Relaxed structures from a DFT study of O on C's site next to a vacancy of Si in SiC (F-43m)

They can include metastable forms and reference structures, such as a clean host or a free molecule. Learned potentials proposed many of the starting structures, and made any amorphous part.

A periodic cell (C127OSi127, charge +1, net moment 1 μB), relaxed in HSE06:
255
Lattice="-8.6979 8.6979 8.6979 8.6979 -8.6979 8.6979 8.6979 8.6979 -8.6979" pbc="T T T"
Si 8.692 8.691 -8.691
C 7.61 7.611 -7.61
Si 8.692 6.53 -6.53
C 7.608 5.438 -5.431
C 5.436 7.611 -5.436
Si 4.351 4.346 -4.346
Si 6.52 6.524 -4.348
Si 4.348 8.698 -4.35
C 3.262 3.253 -3.253
C 7.611 3.261 -3.261
C 11.96 3.27 -3.27
C 5.436 5.436 -3.26
C 9.788 5.438 -3.266
C 3.262 7.61 -3.262
C 7.62 7.611 -3.271
C 5.437 9.785 -3.263
Si 4.355 2.17 -2.169
Si 8.699 2.174 -2.175
Si 13.048 2.177 -2.177
Si 2.175 4.349 -2.173
Si 10.873 4.35 -2.175
Si 6.524 4.35 -2.176
Si 4.349 6.525 -2.175
Si 8.7 6.524 -2.175
Si 2.174 8.696 -2.176
Si 6.527 8.699 -2.178
Si 4.346 10.872 -2.176
C 3.348 14.021 -1.201
C 3.258 1.06 -1.056
C 7.608 1.086 -1.084
C 11.961 1.089 -1.09
C 1.09 3.257 -1.085
C 5.435 3.26 -1.085
C 9.785 3.262 -1.089
C 3.261 5.436 -1.088
C 7.611 5.436 -1.089
C 1.087 7.61 -1.088
C 5.439 7.611 -1.091
C 3.261 9.784 -1.088
Si 4.382 0.036 0.007
Si 8.702 0 -0.001
Si 2.177 2.182 0.002
Si 6.531 2.183 -0.002
Si 10.874 2.175 -0.002
Si 15.218 2.176 0.001
Si 0.002 4.348 0.001
Si 4.349 4.354 -0.001
Si 8.7 4.35 -0.002
Si 2.173 6.525 -0.001
Si 6.524 6.525 -0.002
Si 10.871 6.523 0.001
Si -0.001 8.696 0
Si 4.349 8.697 -0.002
Si 2.171 10.868 -0.003
Si 6.523 10.869 0.001
Si 4.337 13.038 0.013
C 7.611 -1.086 1.088
C 1.121 1.059 1.084
C 5.439 1.092 1.098
C 9.786 1.086 1.085
C 14.134 1.087 1.087
C -1.078 3.252 1.087
C 3.262 3.264 1.088
C 7.611 3.262 1.087
C 11.96 3.261 1.087
C 1.087 5.436 1.087
C 5.435 5.437 1.085
C 9.784 5.435 1.087
C -1.087 7.61 1.087
C 3.26 7.611 1.086
C 7.611 7.61 1.087
C 1.086 9.784 1.087
C 5.436 9.783 1.087
C 3.263 11.952 1.091
C 0.971 14.003 1.192
O 3.424 -0.922 1.252
Si 4.382 -2.167 2.21
Si 8.702 -2.176 2.174
Si 2.182 0.036 2.21
Si 6.54 0.005 2.179
Si 10.874 -0.003 2.172
Si 15.217 0 2.174
Si 0.006 2.169 2.18
Si 4.353 2.192 2.18
Si 8.701 2.174 2.172
Si 13.046 2.174 2.174
Si -2.171 4.345 2.176
Si 10.872 4.348 2.173
Si 2.173 4.354 2.175
Si 6.524 4.353 2.172
Si -0.001 6.524 2.175
Si 4.346 6.525 2.172
Si 8.697 6.523 2.173
Si 2.173 8.697 2.175
Si 6.523 8.696 2.174
Si -0.001 10.87 2.174
Si 4.349 10.864 2.176
Si -2.174 13.045 2.173
Si 2.183 13.03 2.174
C 3.258 -3.231 3.235
C 1.121 -1.09 3.233
C 7.608 -3.259 3.26
C 11.961 -3.265 3.264
C 5.439 -1.077 3.266
C 9.786 -1.089 3.261
C -1.083 1.084 3.259
C 3.272 1.092 3.267
C 7.613 1.088 3.263
C 11.96 1.083 3.258
C -3.261 3.261 3.262
C 1.089 3.26 3.261
C 5.438 3.265 3.263
C 9.784 3.259 3.257
C -1.086 5.436 3.262
C 3.26 5.437 3.262
C 7.608 5.435 3.257
C -3.261 7.611 3.26
C 1.084 7.611 3.265
C 5.432 7.61 3.257
C -1.089 9.784 3.264
C 3.262 9.782 3.264
C -3.262 11.958 3.263
C 1.09 11.95 3.272
Si 4.355 -4.344 4.345
Si 8.699 -4.35 4.349
Si 10.874 -2.176 4.349
Si 0.006 0.006 4.344
Si 8.701 -0.003 4.349
Si -2.175 2.175 4.349
Si 6.524 2.175 4.35
Si 10.869 2.167 4.341
Si 8.692 4.343 4.34
Si 13.044 4.348 4.348
Si 4.347 4.353 4.35
Si -2.175 6.525 4.346
Si 6.516 6.521 4.341
Si 10.869 6.52 4.344
Si 4.349 8.696 4.349
Si -2.174 10.873 4.349
Si 0.001 13.045 4.348
Si 2.177 -2.173 4.357
Si 6.531 -2.177 4.357
Si 4.353 0.005 4.367
Si 2.172 2.184 4.358
Si -0.002 4.35 4.35
Si 2.173 6.525 4.351
Si -0.004 8.698 4.353
Si 2.176 10.865 4.353
C 7.611 -5.436 5.436
C 5.435 -3.259 5.434
C 9.785 -3.264 5.436
C 3.262 -1.086 5.438
C 7.611 -1.087 5.437
C 1.089 1.087 5.435
C 5.438 1.089 5.44
C 9.784 1.083 5.433
C -1.089 3.263 5.437
C 3.262 3.263 5.437
C 7.608 3.259 5.433
C 11.957 3.251 5.426
C -3.261 5.44 5.434
C 1.085 5.436 5.437
C 5.434 5.435 5.434
C 9.777 5.428 5.424
C -1.098 7.61 5.446
C 3.262 7.61 5.437
C 7.599 7.61 5.423
C -3.265 9.782 5.44
C 1.086 9.782 5.44
C 5.436 9.787 5.435
Si 6.524 -4.35 6.525
Si 4.349 -2.176 6.529
Si 8.7 -2.176 6.525
Si 2.173 0.001 6.529
Si 6.523 -0.003 6.527
Si -0.002 2.176 6.525
Si 4.347 2.175 6.527
Si 8.692 2.165 6.518
Si -2.179 4.35 6.524
Si 6.517 4.344 6.519
Si 10.843 4.332 6.507
Si 2.173 4.351 6.526
Si -4.361 6.536 6.515
Si -0.001 6.524 6.526
Si 4.349 6.523 6.523
Si 8.684 6.5 6.505
Si -2.181 8.704 6.53
Si 2.176 8.696 6.525
Si 6.524 8.696 6.522
C 9.669 7.715 7.48
C 7.608 -7.605 7.612
C 5.436 -5.434 7.61
C 3.261 -3.262 7.611
C 7.611 -3.264 7.611
C 1.087 -1.087 7.611
C 5.435 -1.089 7.612
C -1.086 1.087 7.61
C 3.26 1.087 7.611
C 7.608 1.083 7.61
C 9.777 3.249 7.603
C -3.261 3.26 7.614
C 1.085 3.263 7.611
C 5.434 3.26 7.61
C -1.094 5.439 7.614
C 3.262 5.436 7.61
C 7.605 5.429 7.604
C -3.292 7.608 7.644
C 1.087 7.609 7.611
C 5.438 7.61 7.61
Si 4.349 -4.349 8.699
Si 6.524 -2.176 8.699
Si -0.001 0 8.699
Si 4.346 -0.003 8.699
Si 2.173 2.176 8.699
Si 6.516 2.166 8.696
Si 4.349 4.349 8.698
Si 8.684 4.33 8.675
Si -0.001 4.351 8.698
Si -2.169 6.526 8.701
Si 2.176 6.523 8.697
Si 6.523 6.52 8.694
Si 4.35 8.698 8.696
C 5.439 -3.265 9.785
C 3.26 -1.089 9.785
C 1.084 1.091 9.785
C 5.432 1.083 9.785
C 7.599 3.248 9.784
C -1.098 3.272 9.784
C 3.262 3.262 9.784
C 1.087 5.437 9.784
C 5.438 5.435 9.785
C -3.293 5.469 9.783
C 3.263 7.609 9.783
Si 4.349 -2.176 10.872
Si 2.173 0.001 10.871
Si 6.523 -0.001 10.871
Si -0.004 2.179 10.873
Si 4.349 2.175 10.87
Si -2.181 4.355 10.878
Si 2.176 4.35 10.871
Si 4.35 6.522 10.872
C 3.261 -3.263 11.959
C 1.086 -1.087 11.959
C -1.089 1.09 11.958
C 3.262 1.089 11.957
C -3.265 3.265 11.957
C 1.086 3.266 11.956
Si -0.001 0 13.045
Si 4.349 0.002 13.039
Si -2.174 2.174 13.047
Si 2.176 2.179 13.039
C 3.263 -1.084 14.126
C 1.09 1.097 14.125
Si 2.183 -0.001 15.205
Si 0.001 2.173 15.22

A periodic cell (C127OSi127), relaxed in r2SCAN:
255
Lattice="-8.7133 8.7133 8.7133 8.7133 -8.7133 8.7133 8.7133 8.7133 -8.7133" pbc="T T T"
C 7.619 5.45 -5.439
C 5.444 7.625 -5.445
Si 4.358 4.352 -4.353
Si 6.532 6.535 -4.356
Si 4.355 8.716 -4.356
Si 4.353 13.07 -4.346
C 3.267 3.258 -3.259
C 7.624 3.267 -3.268
C 11.981 3.276 -3.277
C 5.444 5.446 -3.265
C 9.805 5.449 -3.274
C 3.267 7.624 -3.267
C 7.633 7.624 -3.276
C 5.447 9.803 -3.268
Si 13.071 2.182 -2.183
Si 2.179 4.354 -2.177
Si 6.535 4.357 -2.18
Si 10.892 4.358 -2.181
Si 4.356 6.537 -2.178
Si 8.715 6.536 -2.18
Si 2.179 8.716 -2.178
Si 6.537 8.717 -2.182
Si 4.353 10.902 -2.178
Si 2.19 13.096 -2.153
C 3.264 1.059 -1.058
C 7.621 1.087 -1.087
C 11.982 1.092 -1.092
C 1.092 3.261 -1.086
C 5.444 3.265 -1.087
C 9.803 3.268 -1.092
C 3.267 5.446 -1.089
C 7.625 5.446 -1.092
C 1.088 7.624 -1.09
C 5.448 7.625 -1.092
C 3.267 9.803 -1.09
C 3.295 14.113 -1.136
Si 4.387 0.025 0.002
Si 8.717 0 -0.001
Si 2.182 2.181 0.002
Si 6.542 2.184 -0.002
Si 10.893 2.179 -0.001
Si 15.245 2.179 0
Si 0.002 4.355 0.001
Si 4.357 4.361 -0.001
Si 8.715 4.358 -0.001
Si 2.177 6.537 -0.001
Si 6.536 6.537 -0.002
Si 10.891 6.534 0.002
Si 0 8.714 0
Si 4.356 8.717 -0.003
Si 2.175 10.897 -0.004
Si 6.529 10.895 -0.004
Si 4.307 13.102 -0.026
Si -0.001 17.411 0.003
C 7.626 -1.088 1.09
C 16.333 -1.087 1.092
C 1.121 1.062 1.088
C 5.447 1.091 1.097
C 9.803 1.089 1.087
C 14.158 1.09 1.09
C -1.08 3.259 1.089
C 3.268 3.269 1.09
C 7.624 3.267 1.089
C 11.98 3.268 1.089
C 1.089 5.446 1.088
C 5.445 5.446 1.087
C 9.802 5.445 1.089
C -1.089 7.624 1.089
C 3.266 7.625 1.087
C 7.624 7.624 1.089
C 1.088 9.802 1.089
C 5.446 9.801 1.089
C 3.269 11.978 1.088
C 0.974 14.045 1.188
O 3.432 -0.913 1.265
Si 4.387 -2.176 2.203
Si 8.717 -2.179 2.178
Si 2.185 0.034 2.212
Si 6.55 0.004 2.182
Si 10.894 -0.002 2.177
Si 15.244 -0.001 2.177
Si 0.006 2.172 2.184
Si 4.362 2.193 2.182
Si 8.718 2.18 2.178
Si 13.069 2.179 2.18
Si -2.176 4.353 2.182
Si 2.177 4.361 2.179
Si 6.537 4.36 2.177
Si 10.892 4.357 2.181
Si -0.001 6.536 2.179
Si 4.354 6.537 2.175
Si 8.713 6.535 2.179
Si -2.18 8.712 2.179
Si 2.176 8.715 2.178
Si 6.533 8.714 2.177
Si -0.001 10.893 2.176
Si 4.353 10.892 2.17
Si -2.175 13.068 2.176
Si 2.181 13.066 2.156
Si -0.001 15.251 2.163
C 3.264 -3.236 3.238
C 1.121 -1.09 3.24
C 7.621 -3.266 3.266
C 11.982 -3.271 3.27
C 5.447 -1.081 3.27
C 9.803 -1.091 3.267
C -1.086 1.087 3.265
C 3.276 1.095 3.273
C 7.627 1.09 3.269
C 11.98 1.085 3.263
C -3.267 3.267 3.268
C 1.091 3.266 3.268
C 5.448 3.27 3.269
C 9.802 3.265 3.264
C -1.087 5.446 3.266
C 3.266 5.446 3.267
C 7.623 5.444 3.265
C -3.267 7.624 3.266
C 1.086 7.624 3.27
C 5.442 7.624 3.263
C -1.091 9.801 3.27
C 3.268 9.802 3.267
C -3.268 11.979 3.269
C 1.094 11.974 3.274
Si 2.182 -2.176 4.359
Si 6.542 -2.18 4.362
Si 10.893 -2.179 4.358
Si 0.006 0.005 4.35
Si 4.362 0.004 4.372
Si 8.718 0 4.358
Si -2.18 2.18 4.358
Si 2.176 2.188 4.366
Si 6.538 2.181 4.359
Si 10.894 2.178 4.356
Si -0.005 4.358 4.359
Si 4.356 4.361 4.358
Si 8.717 4.356 4.357
Si -2.185 6.531 4.36
Si 2.176 6.537 4.358
Si 6.531 6.534 4.35
Si 10.889 6.531 4.362
Si -0.005 8.713 4.361
Si 4.357 8.713 4.355
Si 8.712 8.711 4.358
Si -2.179 10.889 4.357
Si 2.178 10.888 4.356
Si 0.001 13.069 4.351
C 7.624 -5.446 5.445
C 5.444 -3.265 5.443
C 9.803 -3.27 5.446
C 3.268 -1.088 5.447
C 7.625 -1.089 5.446
C 1.091 1.089 5.445
C 5.448 1.091 5.449
C 9.802 1.086 5.443
C -1.091 3.269 5.447
C 3.268 3.269 5.447
C 7.623 3.265 5.444
C 11.973 3.259 5.437
C 1.087 5.446 5.447
C 5.444 5.445 5.444
C 9.799 5.439 5.438
C -3.266 5.456 5.444
C 3.268 7.624 5.446
C 7.613 7.621 5.434
C 1.089 9.8 5.449
C 5.446 9.804 5.444
C -1.099 7.623 5.455
C -3.271 9.798 5.45
Si 6.535 -4.359 6.535
Si 4.357 -2.179 6.539
Si 8.715 -2.18 6.536
Si 2.177 0.001 6.539
Si 6.537 -0.001 6.539
Si -0.005 2.18 6.537
Si 4.356 2.18 6.539
Si 8.717 2.179 6.534
Si -2.194 4.359 6.537
Si 2.176 4.359 6.537
Si 6.534 4.354 6.533
Si -0.005 6.535 6.538
Si 4.358 6.535 6.534
Si 8.714 6.517 6.528
Si -6.532 8.691 6.531
Si -2.19 8.711 6.544
Si 2.179 8.712 6.535
Si 6.538 8.711 6.533
Si -4.353 10.882 6.541
Si 0 10.891 6.533
Si -4.407 6.509 6.566
C 9.688 7.722 7.511
C 7.619 -7.618 7.629
C 5.444 -5.443 7.624
C 3.267 -3.268 7.624
C 7.625 -3.27 7.624
C 1.089 -1.09 7.624
C 5.445 -1.091 7.625
C -1.087 1.088 7.625
C 3.266 1.089 7.625
C 7.623 1.086 7.622
C -3.266 3.266 7.634
C 1.087 3.269 7.625
C 5.444 3.265 7.623
C 9.799 3.26 7.617
C -1.096 5.449 7.627
C 3.268 5.445 7.624
C 7.619 5.44 7.618
C 1.089 7.623 7.624
C 5.447 7.624 7.623
C -3.296 7.619 7.655
Si 4.356 -4.357 8.715
Si 6.536 -2.18 8.716
Si -0.001 0.001 8.714
Si 4.354 -0.003 8.716
Si 2.176 2.18 8.715
Si 6.531 2.172 8.712
Si 8.714 4.349 8.695
Si -0.005 4.36 8.713
Si 4.358 4.356 8.713
Si -2.18 6.537 8.716
Si 2.179 6.534 8.713
Si 6.538 6.531 8.709
Si 4.358 8.713 8.712
C 5.448 -3.271 9.803
C 3.266 -1.091 9.803
C 1.086 1.092 9.803
C 5.442 1.085 9.802
C -1.099 3.277 9.802
C 3.268 3.268 9.802
C 7.613 3.255 9.799
C 1.089 5.446 9.801
C 5.447 5.445 9.802
C -3.296 5.477 9.797
C 3.268 7.622 9.8
Si 4.356 -2.181 10.895
Si 2.176 0 10.893
Si -0.005 2.183 10.891
Si 4.357 2.176 10.892
Si -2.19 4.365 10.889
Si 2.179 4.357 10.891
Si 4.358 6.533 10.892
C 3.267 -3.268 11.981
C 1.088 -1.089 11.98
C -1.091 1.091 11.979
C 3.268 1.089 11.98
C -3.271 3.272 11.976
C 1.089 3.27 11.978
Si 4.353 -0.008 13.071
Si -2.179 2.179 13.068
Si 2.178 2.177 13.066
Si -4.353 4.363 13.06
Si 0 4.355 13.069
C 3.269 -1.091 14.156
C 1.094 1.096 14.153
Si 0.001 2.172 15.247

A periodic cell (C127OSi127), relaxed in HSE06:
255
Lattice="-8.6979 8.6979 8.6979 8.6979 -8.6979 8.6979 8.6979 8.6979 -8.6979" pbc="T T T"
C 7.605 5.441 -5.428
C 5.434 7.611 -5.434
Si 4.35 4.345 -4.345
Si 6.519 6.524 -4.347
Si 4.347 8.701 -4.348
Si 4.345 13.048 -4.337
C 3.262 3.252 -3.252
C 7.61 3.261 -3.261
C 11.959 3.271 -3.271
C 5.434 5.436 -3.258
C 9.788 5.439 -3.267
C 3.261 7.611 -3.261
C 7.619 7.611 -3.27
C 5.437 9.786 -3.261
Si 13.048 2.178 -2.179
Si 2.175 4.347 -2.173
Si 6.523 4.349 -2.176
Si 10.873 4.35 -2.176
Si 4.348 6.525 -2.174
Si 8.699 6.524 -2.176
Si 2.175 8.701 -2.174
Si 6.526 8.702 -2.177
Si 4.345 10.884 -2.173
Si 2.19 13.075 -2.146
C 3.257 1.057 -1.055
C 7.608 1.085 -1.085
C 11.96 1.09 -1.09
C 1.09 3.256 -1.084
C 5.435 3.259 -1.085
C 9.785 3.262 -1.089
C 3.261 5.436 -1.087
C 7.611 5.436 -1.089
C 1.086 7.611 -1.088
C 5.439 7.611 -1.09
C 3.261 9.786 -1.088
C 3.28 14.097 -1.124
Si 4.379 0.023 0.004
Si 8.701 0 0
Si 13.048 0 -0.001
Si 2.177 2.178 0.002
Si 6.53 2.18 -0.002
Si 10.874 2.176 0
Si 15.217 2.176 0.001
Si 0.002 4.347 0.001
Si 4.349 4.353 -0.001
Si 8.7 4.35 -0.001
Si 2.173 6.526 -0.001
Si 6.524 6.526 -0.001
Si 10.871 6.523 0.002
Si 0 8.699 0.001
Si 4.348 8.702 -0.002
Si 2.172 10.878 -0.003
Si 6.517 10.876 -0.004
Si 4.298 13.081 -0.03
Si -0.005 17.385 0.005
C 7.613 -1.086 1.089
C 16.304 -1.084 1.09
C 1.119 1.06 1.086
C 5.438 1.09 1.096
C 9.786 1.087 1.086
C 14.132 1.089 1.088
C -1.078 3.253 1.088
C 3.262 3.263 1.088
C 7.611 3.262 1.087
C 11.959 3.262 1.088
C 1.087 5.436 1.087
C 5.436 5.437 1.086
C 9.784 5.435 1.088
C -1.087 7.61 1.087
C 3.26 7.611 1.086
C 7.611 7.61 1.087
C 1.086 9.784 1.088
C 5.437 9.784 1.087
C 3.264 11.956 1.086
C 0.969 14.019 1.189
O 3.428 -0.909 1.266
Si 4.379 -2.17 2.198
Si 8.701 -2.175 2.175
Si 13.048 -2.176 2.175
Si 2.184 0.034 2.208
Si 6.539 0.004 2.179
Si 10.875 -0.001 2.173
Si 15.216 0 2.175
Si 0.006 2.168 2.18
Si 4.354 2.19 2.179
Si 8.703 2.176 2.175
Si 13.045 2.175 2.178
Si -2.172 4.346 2.179
Si 10.873 4.349 2.178
Si 2.173 4.353 2.175
Si 6.526 4.353 2.174
Si -0.001 6.524 2.175
Si 4.346 6.526 2.172
Si 8.698 6.524 2.176
Si -2.176 8.696 2.175
Si 2.172 8.7 2.175
Si 6.522 8.699 2.173
Si -0.001 10.873 2.173
Si 4.346 10.873 2.166
Si -2.172 13.045 2.172
Si 2.18 13.039 2.156
Si -0.005 15.226 2.164
C 3.257 -3.23 3.232
C 1.119 -1.089 3.235
C 7.608 -3.26 3.26
C 11.96 -3.265 3.265
C 5.438 -1.079 3.265
C 9.786 -1.089 3.262
C -1.084 1.085 3.26
C 3.271 1.094 3.269
C 7.613 1.089 3.263
C 11.958 1.083 3.258
C -3.261 3.262 3.263
C 1.089 3.261 3.262
C 5.438 3.265 3.264
C 9.784 3.259 3.259
C -1.085 5.437 3.261
C 3.26 5.437 3.262
C 7.609 5.434 3.259
C -3.261 7.611 3.261
C 1.084 7.611 3.265
C 5.432 7.61 3.257
C -1.089 9.784 3.264
C 3.263 9.784 3.262
C -3.262 11.958 3.264
C 1.092 11.954 3.269
Si 0.006 0.005 4.343
Si 10.875 2.175 4.35
Si 8.702 4.348 4.349
Si 6.519 6.522 4.343
Si 4.349 8.698 4.347
Si 2.175 10.868 4.349
Si 0.001 13.046 4.344
Si 2.177 -2.173 4.352
Si 6.53 -2.176 4.355
Si 10.874 -2.175 4.35
Si 4.354 0.004 4.365
Si 8.703 0 4.351
Si -2.176 2.177 4.351
Si 2.172 2.184 4.358
Si 6.527 2.177 4.352
Si -0.004 4.35 4.351
Si 4.348 4.353 4.35
Si -2.181 6.52 4.352
Si 2.172 6.525 4.351
Si 10.87 6.52 4.354
Si -0.005 8.697 4.354
Si 8.697 8.696 4.35
Si -2.176 10.87 4.35
C 7.61 -5.436 5.436
C 5.435 -3.259 5.434
C 9.785 -3.264 5.437
C 3.262 -1.086 5.438
C 7.611 -1.087 5.436
C 1.089 1.087 5.435
C 5.438 1.089 5.44
C 9.784 1.084 5.434
C -1.089 3.263 5.438
C 3.262 3.263 5.438
C 7.61 3.26 5.434
C 11.951 3.253 5.428
C -3.26 5.447 5.435
C 1.085 5.437 5.438
C 5.434 5.435 5.434
C 9.782 5.429 5.429
C -5.434 7.609 5.433
C -1.096 7.61 5.446
C 3.262 7.61 5.437
C 7.599 7.607 5.424
C -3.265 9.78 5.441
C 1.087 9.783 5.439
C 5.436 9.787 5.435
Si 6.523 -4.35 6.524
Si 4.349 -2.176 6.528
Si 8.7 -2.175 6.525
Si 2.173 0.001 6.528
Si 6.526 -0.001 6.528
Si -0.004 2.176 6.525
Si 4.348 2.176 6.528
Si 8.702 2.175 6.523
Si 6.522 4.346 6.521
Si -2.19 4.351 6.526
Si 2.172 4.351 6.526
Si -0.005 6.523 6.526
Si 4.35 6.523 6.523
Si 8.696 6.503 6.512
Si -2.187 8.695 6.533
Si 2.175 8.697 6.524
Si 6.526 8.696 6.521
Si -4.345 10.862 6.531
Si 0 10.871 6.523
Si -4.4 6.493 6.558
C 9.667 7.712 7.496
C 7.605 -7.603 7.616
C 5.434 -5.433 7.611
C 3.261 -3.262 7.611
C 7.611 -3.264 7.611
C 1.087 -1.088 7.611
C 5.436 -1.089 7.611
C -1.085 1.086 7.612
C 3.26 1.087 7.612
C 7.609 1.085 7.609
C -3.26 3.26 7.622
C 1.085 3.263 7.611
C 5.434 3.26 7.61
C 9.782 3.254 7.604
C -1.093 5.439 7.614
C 3.262 5.436 7.611
C 7.605 5.43 7.605
C -3.289 7.605 7.642
C 1.087 7.61 7.611
C 5.437 7.611 7.61
Si 4.348 -4.349 8.7
Si 6.524 -2.176 8.7
Si -0.001 0.001 8.699
Si 4.346 -0.003 8.701
Si 2.172 2.176 8.7
Si 6.519 2.168 8.697
Si 4.35 4.348 8.698
Si 8.696 4.338 8.677
Si -0.005 4.352 8.698
Si -2.175 6.525 8.7
Si 2.175 6.523 8.698
Si 6.526 6.519 8.694
C 5.439 -3.265 9.786
C 3.26 -1.089 9.786
C 1.084 1.09 9.786
C 5.432 1.083 9.785
C 7.599 3.25 9.782
C -1.096 3.271 9.785
C 3.262 3.262 9.785
C 1.087 5.436 9.784
C 5.437 5.436 9.785
C -3.289 5.467 9.78
C 3.262 7.609 9.784
Si 4.348 -2.177 10.876
Si 2.172 0 10.874
Si -0.005 2.179 10.872
Si 4.349 2.173 10.872
Si 2.175 4.349 10.871
Si -2.187 4.358 10.869
C 3.261 -3.262 11.961
C 1.086 -1.087 11.959
C -1.089 1.089 11.959
C 3.263 1.087 11.959
C -3.265 3.266 11.955
C 1.087 3.265 11.957
Si 4.346 -0.008 13.048
Si -2.176 2.176 13.045
Si 2.175 2.174 13.043
Si 0 4.348 13.046
Si -4.345 4.356 13.037
C 1.092 1.094 14.128
Si 2.18 -0.019 15.214
Si 0.001 2.169 15.22
